In–As oxidation by HO2⁻(aq) in InAs modeled as the In(OH)2(H2O)-AsH2 cluster, 3 further explicit waters, etchant at 1 mol/L, multistep oxidation
functional: r2SCAN-D4/SMD//B3LYP-D4
remark: this method missed its lab check; the change with temperature is unreliable; the metal has fewer neighbors than in many solids, so may react far more easily than its film; the metal may hold too few waters; ωB97M-V's barriers on metals are below measured ones
log10 of the pseudo-first-order Eyring rate constant per bond in s⁻¹ at 80 °C and 1 mol/L etchant: 3.4

aqueous oxidation of the Si-Si bond of Si(OH)-Si under the dimer of a nine-atom cage cut from Si(100) and capped with H (a cluster model of silicon) by HO2⁻, 3 further explicit waters, etchant at 1 mol/L, multistep oxidation
functional: ωB97M-V/C-PCM//B3LYP-D4
remark: this method missed its lab check; the change with temperature is unreliable
log10 of the pseudo-first-order Eyring rate constant per bond in s⁻¹ at 80 °C and 1 mol/L etchant: 8.3

Si–O bond cleavage in Si(OSiH3)3-OSiH3 (a cluster model of SiO2) by OH⁻ in aqueous solution, 3 further explicit waters, etchant at 1 mol/L, associative path
functional: r2SCAN-D4/SMD//B3LYP-D4
remark: this method missed its lab check; the change with temperature is unreliable
log10 of the pseudo-first-order Eyring rate constant per bond in s⁻¹ at 80 °C and 1 mol/L etchant: 3.2

aq. Br2 oxidation of GeH2(OH)-TeGeH3 (Ge-Te bond, GeTe cluster model), 3 further explicit waters, etchant at 1 mol/L, multistep oxidation
functional: ωB97M-V/C-PCM//B3LYP-D4
remark: this method missed its lab check; the change with temperature is unreliable; rough, as its top isn't a saddle
log10 of the pseudo-first-order Eyring rate constant per bond in s⁻¹ at 80 °C and 1 mol/L etchant: 3.1

Si–O bond-breaking reaction of the HF2⁻ anion with the zirconium silicate cluster Si(OH)3-OZr(OH)3 in water, 3 further explicit waters, etchant at 1 mol/L, associative path
functional: ωB97M-V/C-PCM//B3LYP-D4
remark: this method missed its lab check; the change with temperature is unreliable; the metal has fewer neighbors than in many solids, so may react far more easily than its film; the metal may hold too few waters; forms with a further bridge, which can be much lower, were left out
log10 of the pseudo-first-order Eyring rate constant per bond in s⁻¹ at 80 °C and 1 mol/L etchant: 6.3

SiHF-Si + HF2⁻ reaction in water (Si–Si cleavage, (100)-like edge of the H-capped Si10 cage), 3 further explicit waters, etchant at 1 mol/L, associative path
functional: ωB97M-V/C-PCM//B3LYP-D4
remark: this method missed its lab check; the change with temperature is unreliable; B3LYP-D4 and ωB97M-V disagree, so the saddle may be misplaced
log10 of the pseudo-first-order Eyring rate constant per bond in s⁻¹ at 80 °C and 1 mol/L etchant: 1.5

wet-etch step in which HBr in water breaks the Ga-As bond of the GaAs cluster model GaCl2(H2O)-AsH2, 3 further explicit waters, etchant at 1 mol/L, its parts already together, a path on which the metal first binds the new group
functional: r2SCAN-D4/SMD//B3LYP-D4
remark: this method missed its lab check; the change with temperature is unreliable; the metal has fewer neighbors than in many solids, so may react far more easily than its film; the metal may hold too few waters; ωB97M-V's barriers on metals are below measured ones
per-bond log10 TST rate (rate in s⁻¹) for 1 M preassociated etchant at T = 80 °C: 6.3

the aqueous cleavage of the Si-O bond of Si(CH3)3-OSi(OH)3 (a cluster model of a silylated oxide or low-k film) by acid hydrolysis with H3O⁺, 3 further explicit waters, etchant at 1 mol/L, direct path with no adduct
functional: PBE0-D3(BJ)/SMD//B3LYP-D4
remark: this method missed its lab check; the change with temperature is unreliable; probably too high, as the hydronium must stay beside the bond
log10 of the pseudo-first-order Eyring rate constant per bond in s⁻¹ at 80 °C and 1 mol/L etchant: -3.3
log10 of the pseudo-first-order Eyring rate constant per bond in s⁻¹ at 160 °C and 1 mol/L etchant: -2.0

Ti–N bond scission by H3PO4(aq) in the Ti(OH)3-NHTi(OH)3 cluster model of an oxidized Ti nitride surface, 3 further explicit waters, etchant at 1 mol/L, a path on which the metal first binds the new group
functional: r2SCAN-D4/SMD//B3LYP-D4
remark: this method missed its lab check; the change with temperature is unreliable; the metal has fewer neighbors than in many solids, so may react far more easily than its film; the metal may hold too few waters; ωB97M-V's barriers on metals are below measured ones; forms with a further bridge, which can be much lower, were left out
log10 of the pseudo-first-order Eyring rate constant per bond in s⁻¹ at 80 °C and 1 mol/L etchant: 7.4
log10 of the pseudo-first-order Eyring rate constant per bond in s⁻¹ at 160 °C and 1 mol/L etchant: 8.4

aq. H2O2 oxidation of SiH3-SnH3 (Si-Sn bond, SiGeSn cluster model), 3 further explicit waters, etchant at 1 mol/L, multistep oxidation
functional: LC-ωPBE-D3(BJ)/SMD//B3LYP-D4
remark: this method missed its lab check; the change with temperature is unreliable
log10 of the pseudo-first-order Eyring rate constant per bond in s⁻¹ at 80 °C and 1 mol/L etchant: -10.8

aqueous reaction of H3PO4 with B(OH)2-OSi(OH)3 (a model cluster for borosilicate glass) that breaks the B–O bond, 2 further explicit waters, etchant at 1 mol/L, associative path
functional: LC-ωPBE-D3(BJ)/SMD//B3LYP-D4
remark: this method missed its lab check; the change with temperature is unreliable
log10 of the pseudo-first-order Eyring rate constant per bond in s⁻¹ at 80 °C and 1 mol/L etchant: 3.2
log10 of the pseudo-first-order Eyring rate constant per bond in s⁻¹ at 160 °C and 1 mol/L etchant: 3.0

aqueous cleavage of the Si-O bond of Si(CH=CH2)(OH)2-OSiH3 (a cluster model of a low-k film or a silane's monolayer) by OH⁻, 3 further explicit waters, etchant at 1 mol/L, associative path
functional: PBE0-D3(BJ)/SMD//B3LYP-D4
remark: this method missed its lab check; the change with temperature is unreliable
log10 of the pseudo-first-order Eyring rate constant per bond in s⁻¹ at 80 °C and 1 mol/L etchant: 3.7

Ge–O bond cleavage in GeH(GeH3)2–OH (germanium cluster model) by H3PO4 in aqueous solution, 3 further explicit waters, etchant at 1 mol/L, associative path
functional: r2SCAN-D4/SMD//B3LYP-D4
remark: this method missed its lab check; the change with temperature is unreliable; rough, as its top isn't a saddle
log10 of the pseudo-first-order Eyring rate constant per bond in s⁻¹ at 80 °C and 1 mol/L etchant: 4.1
log10 of the pseudo-first-order Eyring rate constant per bond in s⁻¹ at 160 °C and 1 mol/L etchant: 4.0

wet-etch step in which HCl in water breaks the In-N bond of the InN cluster model InCl2(H2O)-NH2, 3 further explicit waters, etchant at 1 mol/L, its parts already together, a path on which the metal first binds the new group
functional: r2SCAN-D4/SMD//B3LYP-D4
remark: this method missed its lab check; the change with temperature is unreliable; the metal has fewer neighbors than in many solids, so may react far more easily than its film; the metal may hold too few waters; ωB97M-V's barriers on metals are below measured ones
per-bond log10 TST rate (rate in s⁻¹) for 1 M preassociated etchant at T = 80 °C: 5.6

the aqueous cleavage of the Ga-O bond of Ga(OH)2(H2O)-OSn(OH)3 (a cluster model of an oxide of In, Ga, Zn or Sn, such as IGZO or ITO) by H3PO4, 3 further explicit waters, etchant at 1 mol/L, a path on which the metal first binds the new group
functional: PBE0-D3(BJ)/SMD//B3LYP-D4
remark: this method missed its lab check; the change with temperature is unreliable; rough, as its top isn't a saddle; the metal has fewer neighbors than in many solids, so may react far more easily than its film; the metal may hold too few waters; ωB97M-V's barriers on metals are below measured ones; forms with a further bridge, which can be much lower, were left out
log10 of the pseudo-first-order Eyring rate constant per bond in s⁻¹ at 80 °C and 1 mol/L etchant: 8.6
log10 of the pseudo-first-order Eyring rate constant per bond in s⁻¹ at 160 °C and 1 mol/L etchant: 9.5

the aqueous cleavage of the Si-O bond of Si(OH)F2-OSiH3 (a cluster model of SiO2) by HF with H3O⁺, 3 further explicit waters, etchant at 1 mol/L, its parts already together, associative path
functional: PBE0-D3(BJ)/SMD//B3LYP-D4
remark: this method missed its lab check; the change with temperature is unreliable
per-bond log10 TST rate (rate in s⁻¹) for 1 M preassociated etchant at T = 80 °C: 3.6

aqueous cleavage of the Si-N bond of Si(SiH3)2(NH2)-NHSiH3 (a cluster model of silicon-rich nitride) by acid hydrolysis with H3O⁺, 3 further explicit waters, etchant at 1 mol/L, associative path
functional: PBE0-D3(BJ)/SMD//B3LYP-D4
remark: this method missed its lab check; the change with temperature is unreliable; ωB97M-V's Si-N barriers are far below those from measured etch rates
log10 of the pseudo-first-order Eyring rate constant per bond in s⁻¹ at 80 °C and 1 mol/L etchant: 8.4
log10 of the pseudo-first-order Eyring rate constant per bond in s⁻¹ at 160 °C and 1 mol/L etchant: 7.4

aqueous-phase reaction of HF, aided by H3O⁺, with the silicon nitride model compound Si(NH2)3-NHSi(OH)3 to break the Si–N bond, 3 further explicit waters, etchant at 1 mol/L, its parts already together, associative path
functional: ωB97M-V/C-PCM//B3LYP-D4
remark: this method missed its lab check; the change with temperature is unreliable; probably overstates the barrier, as another protonated group would leave first; another path, with a much lower barrier, may be taken instead; ωB97M-V's Si-N barriers are far below those from measured etch rates
per-bond log10 TST rate (rate in s⁻¹) for 1 M preassociated etchant at T = 80 °C: -1.0

oxidation of the Si-Si linkage in Si(SiH3)2(OH)-SiH3 (a molecular model of silicon) in aqueous media with H2O2 as the oxidant, 3 further explicit waters, etchant at 1 mol/L, multistep oxidation
functional: PBE0-D3(BJ)/SMD//B3LYP-D4
remark: this method missed its lab check; the change with temperature is unreliable
log10 of the pseudo-first-order Eyring rate constant per bond in s⁻¹ at 80 °C and 1 mol/L etchant: -2.2

aqueous oxidation of the Si-H bond of Si(BH3⁻)(SiH3)(OH)-H (a cluster model of silicon with boron) by HO2⁻, 3 further explicit waters, etchant at 1 mol/L, multistep oxidation
functional: r2SCAN-D4/SMD//B3LYP-D4
remark: this method missed its lab check; the change with temperature is unreliable; continuum solvation is poor at so high a charge
log10 of the pseudo-first-order Eyring rate constant per bond in s⁻¹ at 80 °C and 1 mol/L etchant: 3.4

the aqueous oxidation of the Si-Si bond of SiH3-SiH3 (a cluster model of silicon) by H2O2 with HF, 3 further explicit waters, etchant at 1 mol/L, its parts already together, one-step oxidation
functional: LC-ωPBE-D3(BJ)/SMD//B3LYP-D4
remark: this method missed its lab check; the change with temperature is unreliable
per-bond log10 TST rate (rate in s⁻¹) for 1 M preassociated etchant at T = 80 °C: -10.9

aqueous cleavage of the B-O bond of [B(OH)2(OOH)-OH]⁻ by H2O2 (keeping its O-O bond), 3 further explicit waters, etchant at 1 mol/L, dissociative path
functional: PBE0-D3(BJ)/SMD//B3LYP-D4
remark: this method missed its lab check; the change with temperature is unreliable
log10 of the pseudo-first-order Eyring rate constant per bond in s⁻¹ at 80 °C and 1 mol/L etchant: 2.5

cleavage of the Ge–H bond in the germanium cluster model GeH(GeH3)2–H by H3PO4 in aqueous solution, 3 further explicit waters, etchant at 1 mol/L, direct path with no adduct
functional: PBE0-D3(BJ)/SMD//B3LYP-D4
remark: this method missed its lab check; the change with temperature is unreliable; ωB97M-V's barriers for Ge and SiGe are far above those from measured etch rates
log10 of the pseudo-first-order Eyring rate constant per bond in s⁻¹ at 80 °C and 1 mol/L etchant: -10.0
log10 of the pseudo-first-order Eyring rate constant per bond in s⁻¹ at 160 °C and 1 mol/L etchant: -7.6

the aqueous cleavage of the Si-N bond of Si(NHSiH3)2(NH2)-NHSiH3 (a cluster model of silicon nitride) by HF2⁻, 3 further explicit waters, etchant at 1 mol/L, associative path
functional: PBE0-D3(BJ)/SMD//B3LYP-D4
remark: this method missed its lab check; the change with temperature is unreliable; probably overstates the barrier, as another protonated group would leave first; ωB97M-V's Si-N barriers are far below those from measured etch rates
log10 of the pseudo-first-order Eyring rate constant per bond in s⁻¹ at 80 °C and 1 mol/L etchant: 2.5

the aqueous cleavage of the Ge-H bond of Ge(GeH3)(OH)2-H (a cluster model of germanium) by OH⁻, 3 further explicit waters, etchant at 1 mol/L, associative path
functional: ωB97M-V/C-PCM//B3LYP-D4
remark: this method missed its lab check; the change with temperature is unreliable; ωB97M-V's barriers for Ge and SiGe are far above those from measured etch rates
log10 of the pseudo-first-order Eyring rate constant per bond in s⁻¹ at 80 °C and 1 mol/L etchant: -1.1

aqueous-phase attack of the NH2O⁻ ion that cleaves the Si–N bond of Si(NHSiH3)3-NH2 (a cluster representing silicon nitride), 3 further explicit waters, etchant at 1 mol/L, associative path
functional: r2SCAN-D4/SMD//B3LYP-D4
remark: this method missed its lab check; the change with temperature is unreliable; a lower path may exist; ωB97M-V's Si-N barriers are far below those from measured etch rates
log10 of the pseudo-first-order Eyring rate constant per bond in s⁻¹ at 80 °C and 1 mol/L etchant: 1.8

aqueous cleavage of the Si-N bond of Si(OH)2-NH in the ring Si(OH)2NH(SiH2NH) (a cluster model of silicon nitride) by water, 3 further explicit waters, in pure water, associative path
functional: DLPNO-CCSD(T)/CBS//B3LYP-D4 plus ωB97M-V/SMD solvation
remark: this method missed its lab check; the change with temperature is unreliable; ωB97M-V's Si-N barriers are far below those from measured etch rates
lg(k/s⁻¹) per bond from Eyring theory in pure H2O at 80 °C: 4.0
lg(k/s⁻¹) per bond from Eyring theory in pure H2O at 160 °C: 3.9

Si–N bond-breaking reaction between H3PO4 and Si(OH)3-NHSiH3 (silicon nitride in the cluster approximation) under aqueous conditions, 3 further explicit waters, etchant at 1 mol/L, associative path
functional: r2SCAN-D4/SMD//B3LYP-D4
remark: this method missed its lab check; the change with temperature is unreliable; ωB97M-V's Si-N barriers are far below those from measured etch rates
log10 of the pseudo-first-order Eyring rate constant per bond in s⁻¹ at 80 °C and 1 mol/L etchant: 6.0
log10 of the pseudo-first-order Eyring rate constant per bond in s⁻¹ at 160 °C and 1 mol/L etchant: 5.1

the aqueous cleavage of the Si-O bond of SiF3-OSO2OH (a cluster model of SiO2 in sulfuric acid) by HF2⁻, 3 further explicit waters, etchant at 1 mol/L, associative path
functional: r2SCAN-D4/SMD//B3LYP-D4
remark: this method missed its lab check; the change with temperature is unreliable
log10 of the pseudo-first-order Eyring rate constant per bond in s⁻¹ at 80 °C and 1 mol/L etchant: 9.9

the aqueous cleavage of the Si-N bond of SiF2-NH in the ring SiF2NH(SiH2NH)2 (a cluster model of silicon nitride) by acid hydrolysis with H3O⁺, 3 further explicit waters, etchant at 1 mol/L, associative path
functional: LC-ωPBE-D3(BJ)/SMD//B3LYP-D4
remark: this method missed its lab check; the change with temperature is unreliable; ωB97M-V's Si-N barriers are far below those from measured etch rates
log10 of the pseudo-first-order Eyring rate constant per bond in s⁻¹ at 80 °C and 1 mol/L etchant: 2.3
log10 of the pseudo-first-order Eyring rate constant per bond in s⁻¹ at 160 °C and 1 mol/L etchant: 2.5

Si–O bond scission in Si(OH)2F-OSiH3, a molecular model of SiO2, via acidic hydrolysis with H3O⁺ in water, 6 further explicit waters, etchant at 1 mol/L, associative path
functional: LC-ωPBE-D3(BJ)/SMD//B3LYP-D4
remark: this method missed its lab check; the change with temperature is unreliable; probably too high, as the hydronium must stay beside the bond
log10 of the pseudo-first-order Eyring rate constant per bond in s⁻¹ at 80 °C and 1 mol/L etchant: 0.7
log10 of the pseudo-first-order Eyring rate constant per bond in s⁻¹ at 160 °C and 1 mol/L etchant: 0.9

reaction of HF2⁻(aq) with the low-k SiOCH model cluster Si(CH3)2F-OSiH3 that cleaves the Si–O bond, 3 further explicit waters, etchant at 1 mol/L, associative path
functional: PBE0-D3(BJ)/SMD//B3LYP-D4
remark: this method missed its lab check; the change with temperature is unreliable
log10 of the pseudo-first-order Eyring rate constant per bond in s⁻¹ at 80 °C and 1 mol/L etchant: 1.5